We ran HSE on Cd2GeSiN4 in I-42m and found that its calculated bandgap is 1.68 eV. When diiron silicide in P$\bar{6}$2m (P = 1.5 GPa) is calculated with mBEEF (remark: doubtful: it relaxed to a cell whose proportions differ from the given one's by over 8%), the density of electronic states g(E) within roughly 0.2 eV on either side of the Fermi level is 0.410 states/eV per atom, the spin polarisation of the electronic states near the Fermi level is -60.35 % and the largest atomic spin magnetic moment is 2.482 μB. We ran GGA-PBEsol on Li$_4$IrO$_4$ in I4/m (remark: not the ground state) and found that its shear modulus (VRH average) is 23.19 GPa, its VRH-averaged elastic modulus E is 61.18 GPa, its elastic stiffness c11 is 68.11 GPa, its elastic stiffness c12 is 37.16 GPa, its elastic stiffness c13 is 63.20 GPa and its elastic stiffness c33 is 107.5 GPa. When Co$_4$Pt$_5$Cd in P4/mmm is calculated with r²SCAN, the net magnetization is 1.00 μB/atom. We ran mBJ on SrLa$_2$SnO$_6$ in R3 (+1% biaxial strain parallel to (0001)) and found that its calculated bandgap is 4.79 eV. When TaSn$_3$S$_5$Te$_3$ in P3m1 is calculated with r2SCAN+D3(BJ), the mean atomic volume is 24.6 A^3/atom. When GdCu$_2$O$_4$ in I4$_1$/a is calculated with HISS, the density of electronic states g(E) within roughly 0.4 eV on either side of the Fermi level is 0.117 states/eV per atom, the spin polarisation of the electronic states near the Fermi level is 100 % and the largest atomic spin magnetic moment is 6.965 μB. When strontium nickelate in P6$_3$mc (-1.5% biaxial strain parallel to (11$\bar{2}$0)) is calculated with WC, the calculated bandgap is 1.11 eV. We ran HSE on La$_2$Mg$_5$Si$_3$ in P4mm and found that its calculated bandgap is 0.00 eV. When Zr4N2O5 in I4cm is calculated with HISS, the lowest zone-center optical phonon frequency (negative if imaginary) is 142.7 cm⁻¹. We ran r2SCAN+D4 on C$_{16}$H$_4$Br$_4$N$_4$ in P$\bar{1}$ (remark: doubtful) and found that its electron effective mass is 2.75 m_e. We ran HSE06+D3(BJ) on Ta$_2$MoS$_5$Se in Cm and found that its E$_{form}$ is -1.14 eV/atom.